crystal	case	functional	remark	binding energy E<sub>b</sub> of the rhodium 3d5/2 level with respect to the Fermi energy after calibration to one experimental line [eV]	Rh 3d5/2 chemical shift referenced to the substrate's own Rh 3d5/2 line [eV]	initial-state term of ΔE<sub>B</sub>(Rh 3d5/2) relative to the substrate line [eV]	final-state contribution to the Rh 3d5/2 core-level shift relative to the substrate peak [eV]
bare Rh(111)	surface Rh atom (bonded to 9 Rh, and to 2 C of the adsorbate; 0.2 Å above the adsorbate-free surface's top heavy atom; one of 3 alike) beside intact adsorbed benzene, coverage 1.01 per nm²	r2SCAN ΔSCF on r2SCAN+rVV10 geometries	its lab check passed, but had no case like this	307.15	-0.07	-0.32	0.25